Simulation summary

Q: What does HSE06 with spin–orbit coupling give for Te$_{2}$Se (#186)?
A: The electrical conductivity per relaxation time σ/τ of the undoped material at 300 K is 0.00083 ×10¹⁸ per Ω m s, the electrical conductivity per relaxation time σ/τ of the undoped material at 600 K is 0.14 ×10¹⁸ per Ω m s and the electrical conductivity per relaxation time σ/τ of the undoped material at 900 K is 0.93 ×10¹⁸ per Ω m s.

Q: What does r2SCAN with spin–orbit coupling give for MgGa2SiAs4 (I-42m)?
A: The electrical conductivity per relaxation time σ/τ of the undoped material at 600 K is 7.6e-05 ×10¹⁸ per Ω m s and the electrical conductivity per relaxation time σ/τ of the undoped material at 900 K is 0.0064 ×10¹⁸ per Ω m s.

Task: estimate the r2SCAN with spin–orbit coupling result for BaCa2Ti2H14 (I4/mmm).
Answer: a-axis electrical conductivity per relaxation time σ/τ of the undoped material at 900 K 0.00019 ×10¹⁸ per Ω m s and intrinsic c-axis conductivity per unit relaxation time (σ$_{c}$/τ) at T = 900 K 7.7e-05 ×10¹⁸ per Ω m s

Task: estimate the r2SCAN with spin–orbit coupling result for IrSc$_{3}$C$_{4}$ (#12) (remark: The undoped crystal's own electrons and holes change the coefficient by 10 μV/K or more up to 10²¹ per cm³ at 300 K, up to 10²¹ at 600 K and up to 10²¹ at 900 K, and the second set's often at heavier doping and lower temperature too. Those values hang on the overlap, and on giving electrons and holes the same relaxation time. r2SCAN can close a real gap).
Answer: smallest principal value of intrinsic σ/τ at 300 K 23 ×10¹⁸ per Ω m s, smallest principal value of intrinsic σ/τ at 600 K 29 ×10¹⁸ per Ω m s and smallest principal value of intrinsic σ/τ at 900 K 33 ×10¹⁸ per Ω m s

Q: What does HSE06 with spin–orbit coupling give for Ir$_{4}$LaB$_{4}$ (#86)?
A: The a-axis electrical conductivity per relaxation time σ/τ of the undoped material at 300 K is 45 ×10¹⁸ per Ω m s, the a-axis electrical conductivity per relaxation time σ/τ of the undoped material at 600 K is 44 ×10¹⁸ per Ω m s, the a-axis electrical conductivity per relaxation time σ/τ of the undoped material at 900 K is 45 ×10¹⁸ per Ω m s, the intrinsic c-axis conductivity per unit relaxation time (σ$_{c}$/τ) at T = 300 K is 260 ×10¹⁸ per Ω m s, the intrinsic c-axis conductivity per unit relaxation time (σ$_{c}$/τ) at T = 600 K is 250 ×10¹⁸ per Ω m s and the intrinsic c-axis conductivity per unit relaxation time (σ$_{c}$/τ) at T = 900 K is 240 ×10¹⁸ per Ω m s.

Task: estimate the HSE06 with spin–orbit coupling result for HgCdTeS (R3m).
Answer: a-axis electrical conductivity per relaxation time σ/τ of the undoped material at 300 K 0.42 ×10¹⁸ per Ω m s, a-axis electrical conductivity per relaxation time σ/τ of the undoped material at 600 K 1.4 ×10¹⁸ per Ω m s, a-axis electrical conductivity per relaxation time σ/τ of the undoped material at 900 K 2.6 ×10¹⁸ per Ω m s, intrinsic c-axis conductivity per unit relaxation time (σ$_{c}$/τ) at T = 300 K 0.12 ×10¹⁸ per Ω m s, intrinsic c-axis conductivity per unit relaxation time (σ$_{c}$/τ) at T = 600 K 0.56 ×10¹⁸ per Ω m s and intrinsic c-axis conductivity per unit relaxation time (σ$_{c}$/τ) at T = 900 K 1.2 ×10¹⁸ per Ω m s

Task: estimate the HSE06 with spin–orbit coupling result for pyrargyrite (Ag$_{3}$SbS$_{3}$).
Answer: electrical conductivity per relaxation time σ/τ of the undoped material at 900 K 0.00085 ×10¹⁸ per Ω m s

Q: What does HSE06 with spin–orbit coupling give for Bi$_{4}$Sr$_{3}$BaO$_{12}$ (#1)?
A: The electrical conductivity per relaxation time σ/τ of the undoped material at 600 K is 0.00064 ×10¹⁸ per Ω m s and the electrical conductivity per relaxation time σ/τ of the undoped material at 900 K is 0.027 ×10¹⁸ per Ω m s.